First-principles data

ωB97M-V/SMD//B3LYP-D4 predicts that Si–N bond cleavage by aqueous HF2⁻ in the silicon nitride cluster model SiF3-NHSiH3 (no further explicit waters, etchant at 1 mol/L, associative path) (remark: this method missed its lab check; no saddle was found, so a constrained structure stands in for it; with so few waters the separated reactants lie too high, so the etchant seems too reactive) has an electronic energy of TS3 (Si-N bond cleavage) relative to the separated reactants of -115.6 kJ/mol.
ωB97M-V/SMD//B3LYP-D4 predicts that the aqueous cleavage of the Si-Sn bond of SiF3-SnH3 (a cluster model of SiGeSn) by HF (3 further explicit waters, etchant at 1 mol/L, associative path) (remark: this method missed its lab check; no saddle was found, so a constrained structure stands in for it) has an electronic energy of the third transition state relative to the separated reactants (Si-O forms and H transfer) of 3.4 kJ/mol.
ωB97M-V/SMD//B3LYP-D4 gives the breaking of the Ge-O bond in a cluster model of GeO2, Ge(OH)2F-OGe(OH)3, by HF with H3O⁺ participation in the aqueous phase (extra explicit H2O: 3, etchant: 1 mol/L, preassociated, mechanism: associative) (remark: this method missed its lab check; no saddle was found, so a constrained structure stands in for it) an electronic energy of TS3 (Ge-O bond cleavage) relative to the separated reactants of -49.8 kJ/mol.
ωB97M-V/SMD//B3LYP-D4 predicts that rupture of the Si–O linkage of Si(OH)F2-OSiH3 (a molecular model of SiO2) on attack by HF together with CH3COOH in water (extra explicit H2O: 3, etchant: 1 mol/L, preassociated, mechanism: associative) (remark: this method missed its lab check; no saddle was found, so a constrained structure stands in for it) has an electronic energy of TS3 (Si-O bond cleavage) relative to the separated reactants of -35.5 kJ/mol.